First-principles data

According to PBEsol on r2SCAN geometries, an Au interstitial in cubic trimolybdenum silicide [Pm3̄n, cubic] (remark: not checked against measurements; it pushes an atom of Si off its site) has an E_sol(Au) vs. bulk Au of 7.25 eV. At the RPBE on r2SCAN geometries level, Au on C's site in NbC [Fm-3m] (remark: not checked against measurements; the ideal crystal is unstable in this method) shows an Au impurity formation energy, referenced to bulk Au and diamond of 4.25 eV. According to HSE06 on r2SCAN geometries, an added Ni atom in a-SiOCN (11% H) (charge +2, Fermi level at the gap centre, ⟨lowest-energy site⟩ averaged over the simulation cells) (remark: not checked against measurements; the glass is a bond-switching model) has an insertion energy relative to an isolated Ni atom of -0.24 eV. According to r2SCAN, a substitutional Sn impurity at the Ta site in trigonal tantalum hemicarbide [P3̄m1, trigonal] (remark: not checked against measurements) has a defect formation energy of dissolved Sn, chemical potentials fixed by bulk Sn and bulk Ta of 3.38 eV. At the RPBE on r2SCAN geometries level, a substitutional Fe impurity at the C site in orthorhombic dimolybdenum carbide [Pbcn, orthorhombic] (element-rich limits at μ_i = μ_i(pure element) or where a vacancy formation energy reaches zero, other compounds neglected) (remark: not checked against measurements) shows a Fe impurity formation energy in the Mo-rich limit, referenced to bulk Fe of 3.39 eV and a Fe impurity formation energy in the C-rich limit, referenced to bulk Fe of 3.94 eV. According to PBEsol on r2SCAN geometries, Os on W's site in WN [Pm-3m] (rich limits set by the pure elements or spontaneous vacancies, ignoring other compounds) (remark: not checked against measurements) has an Os impurity formation energy in the W-rich limit, referenced to bulk Os of 1.75 eV and an Os impurity formation energy in the N-rich limit, referenced to bulk Os of 0.66 eV. At the r2SCAN level, an Os interstitial in hexagonal tantalum disilicide [P6₂22, hexagonal] (remark: not checked against measurements) shows an E_sol(Os) vs. bulk Os of 3.43 eV. According to r2SCAN+rVV10 on rescaled r2SCAN geometries, a Cl interstitial in hexagonal palladium silicide [P6̄2m, hexagonal] (lowest-energy site, Cl coordinated by 9 Pd and 2 Si, host Si atoms relaxed off their lattice sites, Cl supplied by HCl releasing H₂) (remark: not checked against measurements) has a solution energy without ZPE correction of 3.06 eV and a ZPE-corrected solution energy (ZPE from r2SCAN) of 3.04 eV. According to optB86b-vdW on r2SCAN geometries, a substitutional Os impurity at the Ti site in orthorhombic titanium disilicide [Cmcm, orthorhombic] (element-rich limits at μ_i = μ_i(pure element) or where a vacancy formation energy reaches zero, other compounds neglected) (remark: not checked against measurements) has an Os impurity formation energy in the Ti-rich limit, referenced to bulk Os of 2.78 eV and an Os impurity formation energy in the Si-rich limit, referenced to bulk Os of 1.08 eV. According to optB86b-vdW on r2SCAN geometries, Hf on a lattice site in cubic aluminum [Fm3̄m, cubic] (remark: not checked against measurements) has an E_sol(Hf) vs. bulk Hf of -0.82 eV. According to DD-PBE0 on r2SCAN geometries, an extra nickel atom in amorphous SiOₓ where x = 1.75 (charge state 0, averaged over the lowest-energy site in each cell) (remark: not checked against measurements; the glass is a bond-switching model) has an insertion energy relative to an isolated Ni atom of -0.32 eV. At the optB86b-vdW on r2SCAN geometries level, a substitutional Bi impurity at the Ti site in tetragonal dititanium nitride [P4₂/mnm, tetragonal] (element-rich limits at μ_i = μ_i(pure element) or where a vacancy formation energy reaches zero, other compounds neglected) (remark: not checked against measurements) shows a Bi impurity formation energy in the Ti-rich limit, referenced to bulk Bi of 5.34 eV and a Bi impurity formation energy in the N-rich limit, referenced to bulk Bi of 3.16 eV. According to PBEsol on r2SCAN geometries, a substitutional Cd impurity at the Al site in tetragonal niobium trialuminide [I4/mmm, tetragonal] (lowest-energy inequivalent site, rich limits bounded by the elemental phases or spontaneous vacancy formation, competing compounds not considered) (remark: not checked against measurements) has a Cd impurity formation energy in the Nb-rich limit, referenced to bulk Cd of 0.47 eV and a Cd impurity formation energy in the Al-rich limit, referenced to bulk Cd of 1.04 eV. According to RPBE on r2SCAN geometries, an extra K atom in amorphous WSi2 (relaxed from the largest voids, mean over sites) (remark: not checked against measurements; a learned potential made the glass) has a solution energy with bulk potassium as the reference state of 3.11 eV. At the r2SCAN level, a substitutional Pt impurity at the N site in hexagonal vanadium nitride [P6̄m2, hexagonal] (remark: not checked against measurements; may not be converged with the cell's size) shows a Pt impurity formation energy, referenced to bulk Pt and N₂ of 9.99 eV. According to r2SCAN, the bound F–vacancy pair, with the vacancy on the B site, in hexagonal hafnium diboride [P6/mmm, hexagonal] (F coordinated by 3 Hf and 4 B, vacancy formation energy included, F referenced to F₂ gas and removed B to elemental B) (remark: not checked against measurements) has a solution energy without ZPE correction of 2.73 eV and a ZPE-corrected solution energy of 2.79 eV.